DFT results

A Zn atom (bonded to 4 O at 1.87 to 2.10 Å) in reduced-density amorphous InGaZnO$_{4}$ (ρ = 4.75 g cm⁻³) (defect-free, quenched sample 2) was studied in r2SCAN meta-GGA (remark: such values missed their lab check; a learned potential made the glass), where its quadrupole coupling C_Q of ⁶⁷Zn equals 19.3 MHz and its field-gradient asymmetry η equals 0.88.